DFT results

Compound; System; Functional; Remark; A_iso(⁸⁹Y) [MHz]; A_dip(⁸⁹Y) (A∥ = A_iso + 2A_dip) [MHz]
C-type yttrium(III) oxide; Y vacancy (V_Y), charge -2, spin 1/2, on the Y site with 6 O at a mean 2.28 Å, about C1 symmetry, nucleus: Y with 6 O at 2.23 to 2.32 Å, 2.3 Å from the atom with the most spin; DD-PBE0 on HSE06 geometries; "this charge is never the stable one; the isotropic part lacks core polarization"; 6.55; -0.42